Task: estimate the r²SCAN result for an H atom (neighbours In at 1.92 Å (which has 5 O), In at 1.96 Å (4 O); nearest O at 2.67 and 2.75 Å) at interstitial H (charge -1; as H on metal; nearest metals In at 1.9 Å, In at 2.0 Å, In at 3.0 Å, Zn at 3.5 Å and Zn at 3.6 Å) in amorphous In-Ga-Zn-O (In:Ga:Zn = 2:1:3) (remark: such values missed their lab check, which had only other elements; a learned potential made the glass; usually not the lowest form at this charge; includes a lasting rearrangement of the glass).
Answer: electric quadrupole coupling constant C_Q of the ²H nucleus 0.063 MHz and η_Q 0.04